First-principles data

Calculations on F on S's site in free-standing monolayer SnS (puckered) with rev-vdW-DF2 (remark: a carrier spreads over the cell; one charge is never the lowest in HSE06 (negative U); its spin or shape changed in this method; such values missed their lab check) yield an ε(+/0) − E$_{v}$ of 1.19 eV, an E$_{c}$ − ε(+/0) of 0.32 eV, a position of the +1/0 defect transition level relative to E$_{vac}$ of -3.61 eV, an ε(0/-) − E$_{v}$ of 1.33 eV, an E$_{c}$ − ε(0/-) of 0.18 eV and a position of the 0/-1 defect transition level relative to E$_{vac}$ of -3.46 eV.

With DFT-HSE06, we obtain for a P-on-Ga antisite defect in 3C-GaP (charge +1, spin 1/2, about C3v symmetry, nucleus: Ga with 4 P at 2.34 to 2.36 Å, 2.34 Å from the atom with the most spin, mean of 3 alike) (remark: the isotropic part lacks core polarization) a principal value of A(⁶⁹Ga) closest to zero of -29.8 MHz, a gallium-69 hyperfine parameter along the principal axis of second-strongest coupling of -33.8 MHz and a largest-magnitude principal value of the ⁶⁹Ga hyperfine tensor of -35.7 MHz.

With RPBE//r2SCAN+rVV10, we obtain for the etch step (*Ge)(*GeH)2Ge• + Cl2(g) → (*Ge)(*GeH)2GeCl + Cl(g) (the dangling bond taking Cl from Cl2) on H-covered Ge(110) with one adatom bound to each topmost Ge (supercell cross-section 1.36 nm²) (remark: not checked against measurements; other bonds change too) a desorption energy of the gas-phase product of 1.39 eV.

Calculations on the band of the bend of OH bonded to Si (mixed with the antisymmetric Si-O stretch of OH bonded to Si; the 3rd highest in wavenumber of 3 such; one mode per cell) at the reacting site after the step (O)2Hf(NEtMe)2* + H2O → (O)2Hf(NEtMe)(OH)* + HNEtMe (earlier: Hf(NEtMe)4 binds at O-H and loses NEtMe as HNEtMe, then the grafted group loses NEtMe as HNEtMe to another O-H) on amorphous SiO2 with 4.1 OH per nm² (1.5 nm² cell) with r2SCAN+rVV10 (remark: not checked against measurements; one small patch, and a learned potential made the glass; the product may have lower forms) yield an infrared intensity per cell for polarization perpendicular to the surface of 5.9 km/mol.

Calculations on B$_\text{i}$ migration in IrO$_{2}$ [P4$_{2}$/mnm] (fastest direction: [001], at 1 bar B$_{2}$H$_{6}$ and 1 bar H$_{2}$, dilute limit, compound formation neglected) with r2SCAN+rVV10 + harmonic transition-state theory on rescaled r2SCAN geometries and vibrations (remark: not checked against measurements; beyond the dilute limit, so only a formal value) yield a log₁₀[Φ/(atoms m⁻¹ s⁻¹)] at 100 °C of 15.7, a log₁₀[Φ/(atoms m⁻¹ s⁻¹)] at 400 °C of 21.0 and a log₁₀[Φ/(atoms m⁻¹ s⁻¹)] at 800 °C of 23.6.

With DFT-r2SCAN, we obtain for a Ga atom (neighbours O at 1.79, 1.87, 1.87 and 1.94 Å; nearest metal Ga at 3.05 Å) in amorphous 5:1:3 indium-gallium-zinc oxide (pristine structure from quench run 5) (remark: not checked against measurements; a learned potential made the glass) a ΔE$_{B}$(Ga 1s, initial state) with respect to the pristine-film Ga average of 0.15 eV.

Calculations on the reaction CoCp(CO)2* → Co(cyclo[CCHCHCHCH])(CO)2* + H* on Co/Si-terminated CoSi(100) precovered with 20.5 Co per nm² (cell cross-section 1.56 nm^2) with RPBE//rev-vdW-DF2 (remark: may include the slab's own magnetism; it binds differently on the clean surface) yield a change in transition-state energy from the clean surface, with both energies relative to the gas of 0.67 eV.

Calculations on a Cl–F defect pair (Cl$_\text{O}$–F$_\text{O}$) in corundum (Al$_{2}$O$_{3}$) (charge +1, spin 1/2, about C1 symmetry, nucleus: O with 4 Al at 1.77 to 2.20 Å, 2.2 Å from the atom with the most spin) with PBEsol on HSE06 geometries (remark: this charge is never the stable one) yield a ¹⁷O A$_{iso}$ of -130 MHz, a ¹⁷O anisotropic hfi parameter (A∥ − a)/2 of -12.1 MHz, a quadrupolar coupling constant χ of oxygen-17 of -2.15 MHz and a net unpaired spin inside the atomic Voronoi polyhedron of 0.096 electrons.

Calculations on TiCl$_{3}$(O$_{2}$CH) → TiCl$_{2}$(O$_{2}$CH) + Cl (gas phase) with CCSD(T)//ωB97X-D3(BJ) (remark: not checked against measurements; some of this molecule's thresholds have a large triples correction) yield a bond cleavage energy at 0 K of 3.35 eV.

Calculations on gaseous VH(OEt)3 (name: triethoxohydridovanadium) with ωB97M-V//ωB97X-D3(BJ) yield a V(3d) character of the hole left by vertical ionisation of 81 %, an O(2p) character of the hole left by vertical ionisation of 12 %, a portion of the vertically ionised orbital falling outside the shells occupied in the free atoms of 4 % and a r$_{rms}$ (ionized orbital, vertical ionization) of 1.1 Å.

With r2SCAN on r2SCAN+rVV10 geometries, we obtain for a surface Ga atom (bonded to 3 O, and to Cl of the adsorbate; level with the adsorbate-free surface's top heavy atom) beside intact adsorbed MoO2Cl2 on bare (010)-oriented β-Ga$_{2}$O$_{3}$ surface (adsorbed at an areal density of 0.73/nm²) (remark: the surface is metastable, as it has a lower form; at best metastable, as a reacted form is lower) a ground-state q$_{Bader}$(Ga) of 1.83 e and a final-state partial charge on Ga from Bader analysis, including the charge of the core hole of 2.19 e.

With DFT-r2SCAN, we obtain for an O atom (neighbours Ga at 1.93 Å (which has 5 O), In at 2.02 Å (4 O), In at 2.11 Å (5 O); 3.42 Å from the defect) at interstitial H (charge -1; as H on metal; nearest metals In at 1.8 Å, In at 2.0 Å, Ga at 2.8 Å, Ga at 2.8 Å and In at 3.2 Å) in amorphous oxide of In and Ga in the atomic ratio 1:5 (remark: such values missed their lab check; a learned potential made the glass; usually not the lowest form at this charge; includes a lasting rearrangement of the glass; the sign means little, as η is near 1) a ¹⁷O quadrupole coupling constant (C_Q) of 3.40 MHz and a η$_{Q}$ of 0.97.

Calculations on Sr on Hf's site next to Ta on Hf's site in HfZrO4 [Pc] (polar orthorhombic phase, Hf and Zr in alternate (001) planes, charge -2, spin 1/2, about C1 symmetry, nucleus: Ta with 7 O at 2.02 to 2.33 Å, part of the defect and with the most spin) with PBEsol on HSE06 geometries (remark: transition-metal guests' couplings missed their lab check; the orbital term is left out, and may be large; the isotropic part lacks core polarization) yield a tantalum-181 axial hyperfine constant (A∥ − a)/2 of -61.6 MHz.

Calculations on the exchange reaction MoBr$_{4}$(g) + SiCl$_{4}$(g) → MoBr$_{3}$Cl(g) + SiBrCl$_{3}$(g) with transition-state theory with Eckart tunneling on ωB97M-V//ωB97X-D3(BJ) (remark: not checked against measurements; a lower saddle may exist) yield a base-10 logarithm of the limiting high-pressure rate constant k$_{∞}$ in cm³ molecule⁻¹ s⁻¹ at 100 °C of -30.6, a base-10 logarithm of the limiting high-pressure rate constant k$_{∞}$ in cm³ molecule⁻¹ s⁻¹ at 200 °C of -27.2, a base-10 logarithm of the limiting high-pressure rate constant k$_{∞}$ in cm³ molecule⁻¹ s⁻¹ at 300 °C of -25.0 and a base-10 logarithm of the limiting high-pressure rate constant k$_{∞}$ in cm³ molecule⁻¹ s⁻¹ at 400 °C of -23.4.

With DFT-PBEsol, we obtain for tin atoms randomly occupying aluminum lattice sites in RuAl [Pm$\bar{3}$m] (25.0 defects per 100 lattice sites, i.e. 50% of the Al sublattice) an rms displacement u$_{rms}$ of atoms from their lattice sites of 0.06 Å and a largest principal lattice strain in any cell vs. the perfect crystal at the same volume (±2 points) of 0.2 %.

Calculations on a Mg–Ta defect pair (Mg$_\text{Zr}$–Ta$_\text{Zr}$) in baddeleyite (ZrO$_{2}$) (charge 0, spin 1/2, about C1 symmetry, nucleus: Zr with 7 O at 2.03 to 2.27 Å, 2.2 Å from the atom with the most spin) with PBEsol on HSE06 geometries (remark: this charge is never the stable one) yield a quadrupole interaction constant eQV_zz/h for zirconium-91 of 13.1 MHz and a net unpaired spin inside the atomic Voronoi polyhedron of -0.012 electrons.